DFT results

r2SCAN+rVV10, with independent particles gives chalcopyrite LiGaTe2 (I-42d) (gap: own) a max. principal optical refractive index extrapolated to zero photon energy of 2.72 and an oscillator energy in the single-oscillator model of refractive index dispersion of 4.2 eV.